LiAgMoO4 [I-4], (100) surface, 5.0 Å film by HSE06 → mean distance to the nearest neighbour 1.841 Å, distance between the film's outermost nuclei 4.987 Å, shortest distance between two atoms 1.734 Å
orthorhombic MgCd$_3$Se$_2$Te$_2$ [Cmm2], P$_{Te}$, 1 in 8 by r²SCAN → lattice constant a 8.861 Å, lattice constant b 8.867 Å, lattice constant c 6.263 Å, mean distance from the doped site to its 4 nearest neighbours 2.504 Å, change in volume per atom -2.052 %
cubic MgZrPtAg [F$\bar{4}$3m] by LDA → density of states within about 0.2 eV of the Fermi level 0.708 states/eV per atom, mean Fermi velocity 4.195 10⁵ m/s
monoclinic Ga$_2$Al$_2$PSb$_3$(0 1 0) slab [Cm], 8.4 Å film by HSE06 → ionization energy 5.26 eV